Simulation summary

monoclinic BaSrP2Se6 (space group Pc, #7) by r2SCAN+rVV10 → total magnetic moment per atom 0.00 μB per atom
tetragonal Nd2Sb (space group I4/mmm, #139) by DFT (PBE) (remark: 4f moments left out) → total magnetic moment per atom 0.00 μB per atom
trigonal AgSbCl (space group P-3m1, #164) by r2SCAN+rVV10 → total magnetic moment per atom 0.00 μB per atom
rhombohedral HoO(OH) (space group R3m, #160) by r2SCAN+rVV10 (remark: 4f moments left out) → total magnetic moment per atom 0.00 μB per atom
γ-Mg17Al12 by r2SCAN meta-GGA → total magnetic moment per atom 0.00 μB per atom
monoclinic Cd2Mn3Te5 (space group Cm, #8) by r2SCAN+rVV10 → total magnetic moment per atom 0.00 μB per atom
triclinic NaLu(IO3)4 (space group P1, #1) by DFT (PBE) → total magnetic moment per atom 0.00 μB per atom
BaPd3Pb2 (space group P6mm) by r2SCAN meta-GGA → total magnetic moment per atom 0.00 μB per atom
cubic Cs2NaScH6 (space group Fm-3m, #225) by r2SCAN meta-GGA → total magnetic moment per atom 0.00 μB per atom
hexagonal CsBi2F7 (space group P63/mmc, #194) by DFT (PBE) → total magnetic moment per atom 0.00 μB per atom
tetragonal CsZnSbAs (space group P4/nmm, #129) by DFT (PBE) → total magnetic moment per atom 0.00 μB per atom
orthorhombic PbHf2O5 (space group Amm2, #38) by DFT (PBE) → total magnetic moment per atom 0.00 μB per atom
trigonal NaSrYI6 (space group P-31c, #163) by DFT (PBE) → total magnetic moment per atom 0.00 μB per atom
rhombohedral As4O3S3 (space group R-3, #148) by r2SCAN+D4 → total magnetic moment per atom 0.00 μB per atom
LuIr3B (space group Pm-3m) by DFT (PBE) → total magnetic moment per atom 0.00 μB per atom
SrCdBiH (space group P3m1) by r2SCAN meta-GGA → total magnetic moment per atom 0.00 μB per atom
LuHfNbO6 (space group Pc) by DFT (PBE) → total magnetic moment per atom 0.00 μB per atom
Ta3SI6Br (space group P3m1) by r2SCAN+rVV10 → total magnetic moment per atom 0.00 μB per atom
triclinic Li2V(PO4)F2 (space group P-1, #2) by r2SCAN+U (remark: the magnetic order is undecided) → total magnetic moment per atom 0.20 μB per atom
monoclinic AgTiF5 (space group C2, #5) by r2SCAN meta-GGA → total magnetic moment per atom 0.00 μB per atom
monoclinic EuBe2Si2O7 (space group C2, #5) by r2SCAN meta-GGA (remark: the magnetic order is undecided) → total magnetic moment per atom 0.58 μB per atom
triclinic FeOCl·H2O (space group P-1, #2) by r2SCAN+rVV10 → total magnetic moment per atom 0.00 μB per atom
hexagonal MnNiGa (space group P63/mmc) by r2SCAN meta-GGA → total magnetic moment per atom 1.33 μB per atom
triclinic Na3NCl6 (space group P-1, #2) by r2SCAN meta-GGA → total magnetic moment per atom 0.00 μB per atom
RbPdCrF6 (space group F-43m) by r2SCAN+U → total magnetic moment per atom 0.56 μB per atom
monoclinic CsBa2Cr2F9 (space group C2, #5) by r2SCAN+U (remark: the magnetic order is undecided) → total magnetic moment per atom 0.57 μB per atom
orthorhombic AgBiSeBr2 (space group Cmcm, #63) by HSE06+D3 → total magnetic moment per atom 0.00 μB per atom
U2TaC3 (space group R-3m) by BEEF-vdW → total magnetic moment per atom 0.00 μB per atom
LiLa4CoO8 (space group C2/m) by HSE06 hybrid DFT → total magnetic moment per atom 0.00 μB per atom
rhombohedral ScCu4B (space group R3m, #160) by r2SCAN meta-GGA → total magnetic moment per atom 0.00 μB per atom
W5Ge3 (space group I4/mcm) by DFT (PBE) → total magnetic moment per atom 0.00 μB per atom
LiCoO2 (space group Fd-3m) by DFT (PBE) → total magnetic moment per atom 0.00 μB per atom